First-principles data

compound & symmetry & case & method & remark & formation enthalpy [eV] \\
\hline
Co2NiSi6 & I4/mmm & neutral Si-on-Co antisite, 45-atom cell, from the pure elements & DFT-LDA & doubtful: it includes the strain energy of another functional's geometry & 2.52 \\
InAl6P7 & Cm & neutral missing Al atom (site 3 of 6), 42-atom cell, from the pure elements & GGA-PBEsol & - & 5.13 \\
fluorite-type niobium dihydride & Fm-3m & neutral missing H atom, 48-atom cell, Nb-rich & DFT-LDA & doubtful: it includes the strain energy of another functional's geometry & 0.09 \\
TiSn2Se6 & R-3 & neutral missing Se atom, 36-atom cell, from the pure elements & PET-OMat-S (machine-learned potential) & doubtful: it includes the strain energy of another functional's geometry & 0.40 \\